{"compound": "Ti2ZrN3", "space_group": "No. 164", "system": "Ta(Zr) center, site fraction 1/4", "method": "r2SCAN", "density of states within about 0.4 eV of the Fermi level [states/eV per atom]": 0.382}
{"compound": "CuSrP", "space_group": "No. 194", "method": "r2SCAN", "density of states within about 0.4 eV of the Fermi level [states/eV per atom]": 0.098}
{"compound": "NbSi2", "space_group": "P3112", "system": "V substituting for Nb, 1 in 9", "method": "r2SCAN", "density of states within about 0.4 eV of the Fermi level [states/eV per atom]": 0.323}
{"compound": "Ti2MoSi6", "space_group": "C222", "system": "W substituting for Mo, 1 in 4", "method": "LDA", "density of states within about 0.4 eV of the Fermi level [states/eV per atom]": 0.315}
{"compound": "rock-salt VC", "space_group": "Fm-3m", "system": "Zr substituting for V, 1 in 16", "method": "r2SCAN", "density of states within about 0.4 eV of the Fermi level [states/eV per atom]": 0.519}
{"compound": "L12 FePd3", "space_group": "Pm-3m", "method": "PBE", "density of states within about 0.4 eV of the Fermi level [states/eV per atom]": 1.034, "spin polarisation near the Fermi level [%]": -46.49, "largest spin moment on one atom [μB]": 3.293, "experimental value": "ordered moment = 2.73 μB (AuCu3 type, for Fe, literature value, atomic order possibly incomplete)"}
{"compound": "FeNiTlTeS", "space_group": "C2221", "method": "SCAN", "remark": "not the ground state", "density of states within about 0.4 eV of the Fermi level [states/eV per atom]": 0.579, "spin polarisation near the Fermi level [%]": 5.15, "largest spin moment on one atom [μB]": 2.829}
{"compound": "NiPtSi", "space_group": "P31m", "method": "r²SCAN+rVV10", "density of states within about 0.4 eV of the Fermi level [states/eV per atom]": 0.263}
{"compound": "AlTi2C MAX phase", "space_group": "No. 194", "method": "PBE", "density of states within about 0.4 eV of the Fermi level [states/eV per atom]": 0.386}
{"compound": "1T-NiTe2", "space_group": "No. 164", "system": "Ni(Te)^0 center, 27-atom supercell", "method": "PW91", "density of states within about 0.4 eV of the Fermi level [states/eV per atom]": 0.541}
{"compound": "Hf2TiC2N", "space_group": "No. 107", "system": "V(Hf)^0 center (next to 5 C and 1 N), 30-atom supercell", "method": "r2SCAN", "density of states within about 0.4 eV of the Fermi level [states/eV per atom]": 0.237}
{"compound": "ZrTi3Si4", "space_group": "Pm", "method": "PBEsol", "density of states within about 0.4 eV of the Fermi level [states/eV per atom]": 0.389, "shear modulus (Hill average) [GPa]": 101.1, "Young's modulus (Hill average) [GPa]": 248.8}
{"compound": "half-Heusler FeTiSb", "system": "Nb(Ti) center, site fraction 1/8", "method": "WC", "density of states within about 0.4 eV of the Fermi level [states/eV per atom]": 0.900, "spin polarisation near the Fermi level [%]": -58.74, "net spin moment of the cell [μB]": 6.778, "largest spin moment on one atom [μB]": 1.165}
{"compound": "NiAs-type CrTe", "space_group": "P63/mmc", "system": "I substituting for Te, 8.33% I", "method": "LDA", "density of states within about 0.4 eV of the Fermi level [states/eV per atom]": 0.677, "spin polarisation near the Fermi level [%]": 33.86, "net spin moment of the cell [μB]": 42.96, "largest spin moment on one atom [μB]": 3.459}
{"compound": "Ge2SbGaTe5", "space_group": "P3m1", "system": "neutral Ge-on-Sb antisite, 36-atom cell", "method": "rev-vdW-DF2", "density of states within about 0.4 eV of the Fermi level [states/eV per atom]": 0.361}
{"compound": "Sn2Ni2Cu3Ag", "space_group": "No. 6", "system": "Sn(Ni)^0 center (site 2 of 2), 32-atom supercell", "method": "r2SCAN", "density of states within about 0.4 eV of the Fermi level [states/eV per atom]": 0.351}
{"compound": "Zr4C3N", "space_group": "No. 166", "system": "O(i)^0 center, 32-atom supercell", "method": "PBE", "density of states within about 0.4 eV of the Fermi level [states/eV per atom]": 0.198}
{"compound": "WTaN2", "space_group": "No. 25", "method": "LDA (VWN)", "density of states within about 0.4 eV of the Fermi level [states/eV per atom]": 0.390}
{"compound": "Pd2TaHfSi4", "space_group": "No. 6", "system": "Pt(Pd) center (site 1 of 2), (100) biaxial strain ε_∥ = -1% (ordered-cell indexing), 25% Pt", "method": "PBEsol+SOC", "density of states within about 0.4 eV of the Fermi level [states/eV per atom]": 0.387}
{"compound": "Ba3Cs", "space_group": "No. 225", "method": "PBE", "density of states within about 0.4 eV of the Fermi level [states/eV per atom]": 1.214, "shear modulus (Hill average) [GPa]": 12.21, "Young's modulus (Hill average) [GPa]": 29.44, "energy of mixing from Ba and Cs in the Im-3m structure [meV/atom]": 151.4, "Poisson's ratio (Hill average)": 0.205}
{"compound": "Ga2NAs", "space_group": "No. 160", "method": "PBEsol", "density of states within about 0.4 eV of the Fermi level [states/eV per atom]": 0.146}
{"compound": "In4AgNiCo5Pd", "space_group": "No. 25", "method": "PBE", "density of states within about 0.4 eV of the Fermi level [states/eV per atom]": 1.079, "spin polarisation near the Fermi level [%]": -49.04, "largest spin moment on one atom [μB]": 1.386}
{"compound": "Si3C", "space_group": "No. 115", "system": "P(Si) center (next to 2 C), site fraction 1/24", "method": "WC", "density of states within about 0.4 eV of the Fermi level [states/eV per atom]": 0.122}
{"compound": "ordered Ge0.9Sn0.1", "space_group": "No. 160", "system": "V(Ge)^0 center (site 5 of 9), 30-atom supercell", "method": "r2SCAN", "density of states within about 0.4 eV of the Fermi level [states/eV per atom]": 0.208}
{"compound": "Ti6SeS5", "space_group": "No. 187", "system": "Te(S) center (site 2 of 3), 20% Te substitution", "method": "PBEsol", "remark": "doubtful: the average over energy may be far from the value at the Fermi level itself, and can even change the other way", "density of states within about 0.4 eV of the Fermi level [states/eV per atom]": 0.628}
{"compound": "AlB2-type VB2", "space_group": "No. 191", "method": "r2SCAN", "density of states within about 0.4 eV of the Fermi level [states/eV per atom]": 0.372}
{"compound": "PbFe4As", "space_group": "No. 99", "method": "rSCAN", "density of states within about 0.4 eV of the Fermi level [states/eV per atom]": 0.492, "spin polarisation near the Fermi level [%]": -15.18, "largest spin moment on one atom [μB]": 2.742}
{"compound": "TaTiPb2O6", "space_group": "No. 123", "system": "Ti(i)^0 center, 30-atom supercell", "method": "PBE", "density of states within about 0.4 eV of the Fermi level [states/eV per atom]": 0.358}
{"compound": "V5B2Si", "space_group": "Fmmm", "method": "PBEsol", "density of states within about 0.4 eV of the Fermi level [states/eV per atom]": 0.471}
{"compound": "Zr2TiN3", "space_group": "P2/m", "method": "PBEsol", "density of states within about 0.4 eV of the Fermi level [states/eV per atom]": 0.375}
{"compound": "RuB2-type OsB2", "system": "V(B)^0 center, 24-atom supercell", "method": "r2SCAN", "density of states within about 0.4 eV of the Fermi level [states/eV per atom]": 0.173}
{"compound": "rutile VO2", "space_group": "P42/mnm", "system": "W substituting for V, 25% W", "method": "LDA", "density of states within about 0.4 eV of the Fermi level [states/eV per atom]": 0.666}